{"formula": "ordered Sn0.5Si0.5C", "sg": "P-6m2, #187", "xc": "r2SCAN+rVV10", "highest zone-center phonon frequency of the computed cell [1/cm]": 1021}
{"formula": "sodium tetrafluoroaurate", "sg": "I4/mcm, #140", "case": "neutral fluorine self-interstitial, supercell size: 24 atoms", "xc": "r2SCAN", "cell spin magnetic moment [μ_B]": 1.001, "largest atomic spin magnetic moment [μ_B]": 0.455}
{"formula": "Hf2Ge", "sg": "I4/mcm", "case": "neutral Hf vacancy, 24-atom cell, Hf-rich", "xc": "PBEsol", "defect formation enthalpy ΔHf [eV]": 4.23}
{"formula": "ordered Ge0.375Si0.625", "sg": "R3m, #160", "case": "neutral silicon-on-germanium antisite defect (site 3 of 3), Si-rich limit, 32-atom supercell", "xc": "PBEsol", "remark": "doubtful: it includes the strain energy of another functional's geometry", "defect formation enthalpy ΔHf [eV]": 0.09}